compound  symmetry  system  theory  remark  result
tetragonal CHfNTi  P4/mmm  -  PBE  -  D(E) averaged from about 0.2 eV below to about 0.2 eV above EF 0.293 states/eV per atom; mean Fermi speed 6.701 10⁵ m/s; G_VRH 190.2 GPa; Hill Young's modulus EH 458.0 GPa; single-crystal elastic constant C11 525.3 GPa; single-crystal elastic constant C12 165.4 GPa
(0 0 1)-oriented monoclinic Ge2Si4W3 surface  C2/m  thickness t = 9.0 Å  PBE  -  D(E) averaged from about 0.2 eV below to about 0.2 eV above EF 0.506 states/eV per atom
(1 1 1)-oriented fcc copper surface  -  thickness t = 6.2 Å  PBEsol  doubtful  D(E) averaged from about 0.2 eV below to about 0.2 eV above EF 0.349 states/eV per atom
half-Heusler MgPtSb  -  -  PBE  -  D(E) averaged from about 0.2 eV below to about 0.2 eV above EF 0.428 states/eV per atom; mean Fermi speed 7.728 10⁵ m/s
hcp Fe  P63/mmc  (0001) surface, 21.1 Å film  r2SCAN  doubtful  D(E) averaged from about 0.2 eV below to about 0.2 eV above EF 1.290 states/eV per atom
Ru2Pt  Immm  -  LDA  -  D(E) averaged from about 0.2 eV below to about 0.2 eV above EF 0.847 states/eV per atom; mean Fermi speed 4.673 10⁵ m/s
monoclinic GePdPtSi  P21/m  -  PBEsol  -  D(E) averaged from about 0.2 eV below to about 0.2 eV above EF 0.260 states/eV per atom
CoMoS2Se2  Cm  sheet, 2 layers  PBE  -  D(E) averaged from about 0.2 eV below to about 0.2 eV above EF 0.755 states/eV per atom
(10-10)-oriented rhombohedral NiPt surface  R-3m  thickness t = 4.6 Å  PBEsol  -  D(E) averaged from about 0.2 eV below to about 0.2 eV above EF 1.751 states/eV per atom; electron spin polarization in an energy window around EF -57.52 %; largest single-site spin moment (m_max) 0.910 μ_B
(0 0 1)-oriented cubic cadmium surface  Fm-3m  thickness t = 11.3 Å  PBE+D3(BJ)+SOC  doubtful  D(E) averaged from about 0.2 eV below to about 0.2 eV above EF 0.448 states/eV per atom
(0 0 1)-oriented monoclinic Ni3Pd2 surface  C2/m  thickness t = 16.4 Å  PBE  -  D(E) averaged from about 0.2 eV below to about 0.2 eV above EF 1.593 states/eV per atom; electron spin polarization in an energy window around EF -79.17 %; largest single-site spin moment (m_max) 0.869 μ_B
1T-titanium diselenide  -  sheet, 3 layers thick  rev-vdW-DF2  -  D(E) averaged from about 0.2 eV below to about 0.2 eV above EF 0.297 states/eV per atom